According to r2SCAN+rVV10, hexafluoroacetylacetone (enol) adsorbed on amorphous HfO2 with 6.7 OH per nm² (1.19 nm² cell) (remark: one patch of a glass that a learned potential made) has a shortest distance from the molecule's O to the surface's Hf of 2.44 angstrom and a net molecular charge in the adsorbed state (Bader partitioning) of -0.04 e.